{"compound": "unsupported 6-cation-layer HfO2 (-111) slab cleaved from the monoclinic P21/c phase", "system": "2 H2O(ads) per side per cell, cell area 44 Å²", "method": "r²SCAN+rVV10", "remark": "this method missed its lab check", "surface formation energy (mean of both faces, relative to the crystal and free H2O at 0 K) [J/m²]": 0.35, "ΔE per adsorbed H2O with respect to the clean film (negative when adsorption is favored) [eV]": -1.566}
{"compound": "fluorinated α-Al2O3(0001), with 15.3 bridging F per nm², then modified (O replaced by 2 F: 4.4 per nm²)", "system": "recoil ejection of AlF from the surface, kick along the outward normal to the group AlF as a whole with ligands that it shared with its neighbours, which has 5 Al-F and 1 F-Al bonds to the surface and whose Al lies 1.17 Å below the highest atom, 1.37 nm² cell at 0 K", "method": "HSE06 on r²SCAN geometries", "remark": "not checked against measurements", "unrelaxed binding energy of AlF (cost of removal as a neutral unit, all atoms fixed) [eV]": 15.38}
{"compound": "AlSb", "space_group": "F-43m", "system": "La on Al's site, neutral, La relaxed off the site, like an interstitial beside a vacancy", "method": "GGA-PBEsol", "lanthanum–antimony separation (3 closest Sb atoms neighbouring La or its initial position) [angstrom]": 3.00, "longitudinal force constant between La and each of the 3 nearest Sb atoms neighboring it or its starting site [eV/Å²]": 5.7, "lanthanum–aluminum separation (3 closest Al atoms neighbouring La or its initial position) [angstrom]": 3.39, "longitudinal force constant between La and each of the 3 nearest Al atoms neighboring it or its starting site [eV/Å²]": 1.4, "interatomic distance between La and the 4th nearest of the antimony atoms neighboring it or its starting position [angstrom]": 3.59, "radial force constant for the 4th shortest La–Sb contact (counting Sb atoms neighbouring La or its unrelaxed site) [eV/Å²]": 0.3}
{"compound": "amorphous Ga-Zn oxide (Ga:Zn = 5:1)", "system": "O atom (neighbours Ga at 1.89 Å (which has 5 O), Ga at 1.92 Å (5 O), Ga at 2.04 Å (5 O)), defect-free, quenched sample 7, 1 eV broadening, energy scale calibrated to ZnO's measured peak", "method": "r²SCAN with half a core hole", "remark": "not checked against measurements; a learned potential made the glass", "peak absorption cross section at the oxygen K edge (1st peak out of 2) [Mb]": 1.32, "σ_peak (O K-edge, 2nd of 2 peaks) [Mb]": 0.98}
{"compound": "monoclinic InGaZnO4 (indium gallium zinc oxide)", "space_group": "P2/m, monoclinic", "system": "nearest-neighbor Hf_{In}–V_{Ga} pair, cations ordered, In site, first shell of 6 O with mean distance 2.19 Å, m_tot = 2 μB at q = 0 and 1 μB at q = -1", "method": "DD-r²SCAN", "remark": "one charge is never the lowest (negative U); such values missed their lab check", "vertical emission energy for radiative capture of an electron by the defect in charge state 0 [eV]": 0.97, "vertical absorption energy for exciting an electron from the defect at charge -1 to the conduction band [eV]": 3.38, "vertical luminescence energy for valence-band hole capture, initial defect charge -1 [eV]": 0.70, "vertical optical transition energy for hole ionization at q = 0 [eV]": 3.11}
{"compound": "amorphous indium-gallium oxide (1:5 In:Ga)", "system": "O atom (bonded to 3 Ga; 3.27 Å from the defect) at interstitial H (charge +1; as a hydroxyl; nearest metals Ga at 2.5 Å, In at 2.6 Å, Ga at 2.6 Å, Ga at 2.7 Å and In at 2.8 Å)", "method": "HSE06 on r²SCAN geometries", "remark": "such values missed their lab check; a learned potential made the glass", "¹⁷O C_Q [MHz]": 5.08}
{"compound": "cubic SiC (carborundum)", "space_group": "F-43m, cubic", "system": "substitutional Ti on the Si site at the C-core 30° Shockley partial, Burgers vector 1/6⟨112⟩, line along ⟨110⟩, glide plane (111), core structure: glide set, with its core atoms paired along the line, one defect per 12.3 Å of line", "method": "r²SCAN", "remark": "this method missed its lab check in Si", "segregation energy to the dislocation for charge state 0, sign chosen so that positive means attraction [eV]": 0.75}
{"compound": "HCHO(ads) → HCO(ads) + H(ads) on Me-amd-precovered (3.1 nm⁻²) Ru(0001)", "system": "1.59 nm² cell, Me-amd: N,N'-dimethylacetamidinate", "method": "rev-vdW-DF2", "remark": "this method missed its lab check on clean surfaces' barriers", "reaction barrier measured from the adsorbed reactant [eV]": 0.05}
{"compound": "a-In–Ga–Zn–O with cation ratio In:Ga:Zn = 10:1:1", "system": "O atom (bonded to 4 In; 3.69 Å from the defect) at an O vacancy (charge +2; the missing O was bonded to 4 In; nearest metals In at 2.1 Å, In at 2.2 Å, In at 2.5 Å, In at 2.6 Å and Zn at 3.4 Å)", "method": "LAK on r²SCAN geometries", "remark": "such values missed their lab check; a learned potential made the glass", "¹⁷O C_Q [MHz]": 1.90}
{"compound": "Si(100)-(2×1) with F-saturated dimers (1 F on each dimer Si)", "system": "one impact of a neutral 25 eV Ne atom, 0° incidence (along the normal), aimed 0.1 Å from the top Si atom, passing an F 1.5 Å above the top at 0.59 Å and an Si at the top at 0.10 Å, slab temperature 0 K, depths from the uppermost host atom, positive into the slab", "method": "r²SCAN molecular dynamics", "remark": "one trajectory, not a mean", "depth of the incident particle at 32.2 fs [angstrom]": -1.68, "depth of the incident particle at 48 fs [angstrom]": -1.51, "depth of the incident particle at 81 fs [angstrom]": -1.77, "depth of the incident particle at 97.9 fs [angstrom]": -2.00, "depth of the incident particle at 119.4 fs [angstrom]": -2.44, "depth of the incident particle at 158.4 fs [angstrom]": -3.54}
{"compound": "N on O's site with added F near the interface of amorphous Al2O3 on amorphous InGaZnO4", "system": "6.5 Å into the amorphous InGaZnO4 from interface 1", "method": "HSE06", "remark": "one site in one model; includes a wider rearrangement of the stack; its depth differs with its charge; an unsure charge correction; not checked against measurements", "detachment energy of fluorine as a free atom, with the charge state staying at +4 [eV]": 4.31}
{"compound": "CH2-bridged OSG (SiCOH) with CH2 at 25% of the bridging sites (modeled as Si32C16O48H32)", "system": "reaction Si-O + H2S → Si-SH + H-O of one molecule with one Si-O bond, a single typical 1.62 Å bond between the attacked Si (bound to 4 O) and the leaving O (bound to 2 Si, bond angle 136°)", "method": "r²SCAN+rVV10", "remark": "the glass is a bond-switching model; leaves out any barrier to the bond's final parting", "ZPE correction to the TS energy (relative to the gas-phase molecule and the empty glass) [eV]": 0.11}
{"compound": "near-interface carbon interstitial in Al2O3/4H-SiC(0001)", "system": "2.8 Å into the amorphous Al2O3 from interface 1, the Si face, (0001), of 4H-SiC against Al2O3, bonded to 1 Al + 2 O at charge +2, bonded to 2 Al + 1 H + 1 O at charge -2", "method": "HISS", "remark": "one site in one model; its rebonding leaves an atom further out short of a bond; the defect moves or rebonds away from this site; the same calculation in HSE06 missed its lab check", "E(0/-1) − EV in terms of the 4H-SiC valence band edge [eV]": 2.20}
{"compound": "single Zn adatom on the W(100) surface", "method": "RPBE", "remark": "the same calculation in r2SCAN+rVV10 missed its lab check on barriers", "adatom migration barrier for hopping in the most favorable direction [eV]": 0.576, "ΔE_hop, second easiest direction [eV]": 0.612}
{"compound": "free-standing 6-cation-layer film of hexagonal P-3m1 La2O3 with (0001) faces", "system": "orientation referred to a 3.9 × 3.9 × 6.1 Å cell, 2×2 in-plane repeat, clean slab, 2 Sr replacing La and 1 O vacancy per 53 Å² lateral cell, dopants at the surface cation layer", "method": "r²SCAN+rVV10", "remark": "not checked against measurements", "site-averaged strontium effective coordination number": 4.4, "mean Sr bond distance [angstrom]": 2.490, "average q_Bader(Sr) [e]": 1.55, "smallest strontium–strontium spacing [angstrom]": 3.68, "minimum distance r_min from Sr to the O vacancy site [angstrom]": 2.52, "mean per-bond change in bond vector at large distances from the dopants [angstrom]": 0.01}
{"compound": "unsupported 6-cation-layer HfO2 (001) slab cleaved from the monoclinic P21/c phase", "system": "2×1 cell, bare, 1 Ce_Hf per 53 Å² cell, dopants in the second cation layer", "method": "PBEsol on r²SCAN+rVV10 geometries", "remark": "not checked against measurements", "solution energy per cerium atom from fluorite CeO2, releasing monoclinic HfO2 [eV per Ce]": 0.718, "ΔE_vac(doped) − ΔE_vac(undoped) with ΔE_vac taken as dopant-side face minus far face [eV]": -0.01}
{"compound": "hexagonal NbN (niobium(III) nitride)", "space_group": "P-6m2, hexagonal", "system": "vacancy-mediated migration of Bi, at a N lattice site with a paired N vacancy, rich limits bounded by the pure elements or by spontaneously forming vacancies, no competing compounds included", "method": "optB86b-vdW on r²SCAN geometries", "remark": "the same calculation in r2SCAN missed its lab check; an upper bound; diffusion in real samples may be far faster", "Q with thermal equilibrium vacancies (Nb-rich limit) [eV]": 5.25, "Q with thermal equilibrium vacancies (N-rich limit) [eV]": 7.92}
{"compound": "cubic MgO (magnesium monoxide)", "space_group": "Fm-3m, cubic", "system": "migration of the Be interstitial, path: the lowest for long-range travel, charge +2", "method": "HSE06", "remark": "not checked against measurements", "migration barrier Em [eV]": 2.28, "pressure derivative of the migration barrier, dE_m/dP [Å^3]": 5.0, "lowest slope of migration energy vs. tensile biaxial strain in the (001) plane among hop orientations [meV/%]": -258, "strain derivative of the migration barrier for biaxial strain in the (001) plane (tensile positive), maximum over orientations [meV/%]": 22, "min. dE_m/dε over orientations (uniaxial stress ∥ [110], tensile ε > 0) [meV/%]": -196, "largest (most positive) strain coefficient of the migration energy among orientations, under uniaxial tension along [110] [meV/%]": 11}
{"compound": "a-In–Ga–Zn–O with cation ratio In:Ga:Zn = 3:2:1", "system": "In atom (with a share of the trapped electrons; neighbours O at 2.15, 2.25 and 2.32 Å; nearest metal Ga at 2.67 Å; 3.34 Å from the defect) at interstitial H (charge -1; as a hydroxyl; nearest metals Ga at 2.4 Å, Ga at 2.5 Å, In at 2.6 Å, In at 2.9 Å and Ga at 3.3 Å)", "method": "HSE06 ΔSCF on r²SCAN geometries", "remark": "not checked against measurements; a learned potential made the glass; metals trap two of the electrons, and in HSE06 such forms are almost never as stable as charge +1; without the cell's charged background, about 0.2 eV higher per unit of positive charge", "In 3d BE shift vs. mean In BE of the defect-free film [eV]": -0.36}
{"compound": "indiffusion of atomic fluorine at the silicon/titanium-terminated TiSi(210) surface", "system": "axes b < c < a, 1.0 F atoms/nm², from its most stable site up to 2.15 Å deep to that 2.15 to 4.3 Å deep", "method": "BEEF-vdW on rescaled rev-vdW-DF2 geometries", "remark": "not checked against measurements; a host atom moved far off its site; the saddle leads to a state with a displaced host atom", "overall energy barrier without zero-point correction [eV]": 1.12}
{"compound": "antimonselite (antimony(III) selenide)", "system": "point defect Ge_{Se}, Wyckoff position 4c, coordinated by 3 Sb at an average distance of 2.87 Å", "method": "DD-RSH-CAM", "shortest Ge–Se separation, defect charge +4 [angstrom]": 2.50, "off-center displacement of Ge (charge state +4) [angstrom]": 1.79, "shortest Ge–Se separation, defect charge +2 [angstrom]": 2.42, "off-center displacement of Ge (charge state +2) [angstrom]": 0.60, "shortest Ge–Se separation, defect charge 0 [angstrom]": 2.58, "off-center displacement of Ge (charge state 0) [angstrom]": 0.73}
{"compound": "dissociation of adsorbed HCOOH into adsorbed COOH and H on Ir(100)", "method": "harmonic transition-state theory on rev-vdW-DF2", "remark": "this method missed its lab check on barriers", "base-10 logarithm of the forward reaction rate constant in s⁻¹ at 200 °C": 8.9, "base-10 logarithm of the forward reaction rate constant in s⁻¹ at 300 °C": 9.5, "base-10 logarithm of the forward reaction rate constant in s⁻¹ at 400 °C": 9.9, "base-10 logarithm of the per-site reverse rate constant in s⁻¹ at 300 °C and unit coverages": 1.1, "log₁₀ of the surface reaction probability per collision from the gas phase at 300 °C": -0.2}
{"compound": "diamond-cubic Ge", "space_group": "Fd-3m", "system": "In on Ge's site next to Si on Ge's site, at the measured lattice, charge -1, C3v symmetry", "method": "HSE06", "average distance between the defect Si and its 3 neighbouring Ge atoms in a supercell of 64 lattice sites sampled at a single k-point [angstrom]": 2.382}
{"compound": "heavily F-doped In2O3 (Ia-3) with 1.04% substitution on the O sublattice (4.8×10²⁰ cm⁻³)", "system": "periodic charge-neutral doping, pristine r2SCAN lattice constants, SOC not included", "method": "r²SCAN", "remark": "not checked against measurements", "VBM energy of the doped crystal relative to the pristine VBM, after alignment at the host cores [eV]": -0.013, "Bloch character retained by the valence band edge [%]": 98, "fluorine character of the valence band edge [%]": 0.0, "doping-induced conduction band edge shift (aligned at the host cores) [eV]": -0.041, "CBM spectral weight [%]": 100, "F contribution to the conduction band minimum [%]": 0.2}
{"compound": "zinc blende GaN with Be on 16.7% of the cation sites and Zr on 16.7% of the cation sites", "system": "stress-free, one quasi-random Ga32Be8Zr8N48 cell", "method": "r²SCAN+rVV10", "effective coordination number around Ga": 4.0, "mean bond length around Ga [angstrom]": 1.950, "effective coordination number around Zr": 4.0, "mean bond length around Zr [angstrom]": 2.057, "effective coordination number around Be": 3.9, "mean bond length around Be [angstrom]": 1.818}
{"compound": "reaction Mo(Cp)* + H* → Mo* + CpH* on Si-terminated Mo5Si3(110)", "method": "optB88-vdW//rev-vdW-DF2", "remark": "this method puts whole depositions too far uphill", "ΔE_rxn (species adsorbed separately) [eV]": 2.26}
{"compound": "wurtzite aluminium nitride", "system": "point defect Sb_{N}, charge +3, spin 3/2, about C3v symmetry, nucleus: Sb with 4 Al at 2.54 to 2.55 Å, part of the defect and with the most spin", "method": "r²SCAN on HSE06 geometries", "remark": "the ground state is unsure; the isotropic part lacks core polarization; in a test radical the isotropic part was over 25% off the all-electron value", "isotropic ¹²¹Sb hyperfine coupling constant [MHz]": -175, "¹²¹Sb dipolar hyperfine coupling T (A∥ = a_iso + 2T) [MHz]": -9.07}
{"compound": "cubic SrTiO3 (Pm-3m) doped with H on 2.08% of the O sites (1.0×10²¹ cm⁻³)", "system": "periodic charge-neutral doping, pristine r2SCAN lattice constants, SOC not included", "method": "r²SCAN", "remark": "not checked against measurements", "calculated host bandgap before doping [eV]": 2.279}
{"compound": "fluorinated wurtzite ZnO(0001), with 5.6 bridging F per nm²", "system": "etch step *ZnF2 + *O + HF(g) + H2O(g) → *ZnF2-F + *O-H + H2O(g), where F is shared with Zn and Zn (HF splitting its H-F bond over ZnF2 and O, with H2O as the proton's relay), surface unit cell of 1.08 nm²", "method": "RPBE//r²SCAN+rVV10", "remark": "not checked against measurements; a higher saddle may lie on the way; other bonds change too; the barrier may be largely the molecule's release from another site; the polar slab has an unscreened field; the product isn't quite the equation's", "ETS − E_products(ads) [eV]": 1.03}
{"compound": "the reaction Rh(acac)(cod)* → Rh(CH3C(O)CHC(CH2)O)(cod)* + H* on Rh(211) precovered with 4.5 Si per nm²", "system": "1.78 nm² cell, acac: acetylacetonate, cod: 1,5-cyclooctadiene", "method": "rev-vdW-DF2", "remark": "this method missed its lab check on clean surfaces' barriers; the clean surface was searched harder than the layer; it binds differently on the clean surface", "transition-state destabilization relative to the clean surface, both energies referenced to the gas (positive = less stable) [eV]": 0.57}
{"compound": "SiO2 (amorphous, dried, strained and exposed Si, free OH: 1.4/nm²)", "system": "O atom (bonded to C; one of 2 alike) of intact adsorbed CoCp(CO)2, surface coverage 0.69 nm⁻²", "method": "PBEsol ΔSCF on r²SCAN+rVV10 geometries", "remark": "not checked against measurements; one small patch, and a learned potential made the glass; the surface is metastable, as it has a lower form; at best metastable, as a reacted form is lower", "core-level O 1s binding-energy shift (relative to O bonded to C in gaseous CoCp(CO)2) [eV]": 0.97}
{"compound": "NH2NH on Mo(321) with 6.3 preadsorbed Br atoms per nm²", "system": "1.11 nm² surface supercell", "method": "r²SCAN+rVV10//rev-vdW-DF2", "remark": "the same calculation in rev-vdW-DF2 missed its lab check on clean surfaces", "formation energy relative to NH3(g) and H2(g) [eV]": 0.19, "change in E_ads with respect to the pristine surface (positive = less strongly bound) [eV]": 0.54}